DFT results

PBEsol gives the (101̄0) facet of Zr₂CAl MAX phase (space group P6₃/mmc) (11.4 Å thick) a mean distance to the nearest neighbour of 2.393 Å, a distance between the film's outermost nuclei of 9.914 Å and a shortest distance between two atoms of 2.197 Å.
PBE gives the (112̄0) facet of BaCd₂SbBi (space group P3m1) (9.9 Å thick) a mean distance to the nearest neighbour of 3.032 Å, a distance between the film's outermost nuclei of 8.055 Å and a shortest distance between two atoms of 2.879 Å.
r2SCAN+rVV10 gives a two-dimensional structure of Ti₂CTe₂ (space group I4/mmm) (2 ML) a mean distance to the nearest neighbour of 2.377 Å, a height between the outermost atoms of 10.49 Å and a mean spacing of the layers of 6.592 Å.
PBE+D3(BJ) predicts that a two-dimensional structure of HfTiSe₄ (space group C2/m) (2 ML) has a mean distance to the nearest neighbour of 2.583 Å, a height between the outermost atoms of 9.221 Å and a mean spacing of the layers of 6.015 Å.
PBE predicts that the (001) facet of rutile hafnia (space group P4₂/mnm) (4.8 Å thick) has a mean distance to the nearest neighbour of 1.999 Å, a distance between the film's outermost nuclei of 3.088 Å and a shortest distance between two atoms of 1.980 Å.
PBEsol predicts that the (001) surface of In (space group Fm-3m) (16.4 Å film) has a mean distance to the nearest neighbour of 3.278 Å, a distance between the film's outermost nuclei of 13.86 Å and a shortest distance between two atoms of 3.276 Å.
PBE gives the (001) facet of lithium aluminum oxide (space group P4₁2₁2) (6.3 Å thick) a mean distance to the nearest neighbour of 1.744 Å, a distance between the film's outermost nuclei of 4.939 Å and a shortest distance between two atoms of 1.676 Å.
r2SCAN gives the (001) surface of LiNbO3 (space group C2/c) (4.9 Å film) a mean distance to the nearest neighbour of 1.853 Å, a distance between the film's outermost nuclei of 3.223 Å and a shortest distance between two atoms of 1.781 Å.
PBEsol gives the (110) facet of TiWSi₄ (space group F222) (6.1 Å thick) a mean distance to the nearest neighbour of 2.446 Å, a distance between the film's outermost nuclei of 5.491 Å and a shortest distance between two atoms of 2.361 Å.
PBEsol predicts that the (100) facet of EuRh₂As₂ (space group I4/mmm) (4.0 Å thick) has a mean distance to the nearest neighbour of 2.480 Å, a distance between the film's outermost nuclei of 3.386 Å and a shortest distance between two atoms of 2.354 Å.
PBEsol gives the (001) surface of LiCu2F5 (space group Cmcm) (9.7 Å film) a mean distance to the nearest neighbour of 1.880 Å, a distance between the film's outermost nuclei of 8.021 Å and a shortest distance between two atoms of 1.796 Å.
PBEsol gives the (110) facet of Fe₂RhCo (space group Fm3̄m) (6.1 Å thick) a mean distance to the nearest neighbour of 2.461 Å, a distance between the film's outermost nuclei of 4.171 Å and a shortest distance between two atoms of 2.397 Å.
PBEsol gives a two-dimensional structure of NbSn₃S₈ a mean distance to the nearest neighbour of 2.515 Å, a height between the outermost atoms of 2.959 Å, a lattice constant a of 7.276 Å, a mean distance from Sn to its 6 nearest neighbours of 2.580 Å and a mean distance from Nb to its 6 nearest neighbours of 2.477 Å.
PBEsol gives the (112̄0) facet of RhCo (space group P6̄m2) (7.9 Å thick) a mean distance to the nearest neighbour of 2.452 Å, a distance between the film's outermost nuclei of 6.551 Å and a shortest distance between two atoms of 2.385 Å.
PBEsol predicts that the (10-10) surface of Si2CGe (space group P63mc) (5.9 Å film) has a mean distance to the nearest neighbour of 2.015 Å, a distance between the film's outermost nuclei of 6.226 Å and a shortest distance between two atoms of 1.812 Å.
rev-vdW-DF2 gives a two-dimensional structure of Fe₂SSe (space group P4mm) (3 ML) (remark: doubtful) a mean distance to the nearest neighbour of 2.193 Å, a height between the outermost atoms of 13.07 Å and a mean spacing of the layers of 5.228 Å.
PBE gives the (112̄0) facet of In₂Bi (space group P6₃/mmc) (11.0 Å thick) a mean distance to the nearest neighbour of 3.235 Å, a distance between the film's outermost nuclei of 8.398 Å and a shortest distance between two atoms of 3.119 Å.
r2SCAN predicts that the (112̄0) facet of O3-type sodium chromium disulfide (space group R3̄m) (3.5 Å thick) has a mean distance to the nearest neighbour of 2.398 Å, a distance between the film's outermost nuclei of 1.999 Å and a shortest distance between two atoms of 2.270 Å.
LDA predicts that Re2WO9 (space group P-3m1) (remark: doubtful) has a mean distance to the nearest neighbour of 1.875 Å, a lattice constant a of 5.320 Å, a lattice constant c of 6.523 Å and a mean distance from Re to its 6 nearest neighbours of 1.874 Å.
PBEsol gives a sheet of BiSb3Se6 a mean distance to the nearest neighbour of 2.805 Å, a height between the outermost atoms of 6.900 Å, a lattice constant a of 4.023 Å, a lattice constant b of 6.982 Å and a mean distance from Se to its 3 nearest neighbours of 2.856 Å.
PBE predicts that the (100) facet of Cu₃Sn (space group Pmmn) (6.5 Å thick) has a mean distance to the nearest neighbour of 2.634 Å, a distance between the film's outermost nuclei of 4.912 Å and a shortest distance between two atoms of 2.543 Å.
rev-vdW-DF2 predicts that a two-dimensional structure of Sn₂SeTe (space group C2/m) (2 ML) has a mean distance to the nearest neighbour of 2.836 Å, a height between the outermost atoms of 9.196 Å and a mean spacing of the layers of 6.056 Å.
PBEsol predicts that a (100) film of InGaAs2 (about 12 Å thick ({11-20} on the underlying hexagonal axes), with N for the outermost As) has a mean distance to the nearest neighbour of 2.313 Å, a height between the outermost atoms of 10.34 Å and a distance from a replaced site to the nearest atom of the rest of the film of 1.849 Å.
r2SCAN predicts that the (001) facet of hydrophilite (calcium chloride) (8.2 Å thick) has a mean distance to the nearest neighbour of 2.646 Å, a distance between the film's outermost nuclei of 6.540 Å and a shortest distance between two atoms of 2.630 Å.